First-principles data

| Formula | Space group | Method | Reflectivity (450 nm) [%] | Reflectivity (550 nm) [%] | Reflectivity (633 nm) [%] | Reflectivity (650 nm) [%] |
|---|---|---|---|---|---|---|
| Mn3Pd4Ga | I4/mmm | r²SCAN | 57 | 55 | 56 | 57 |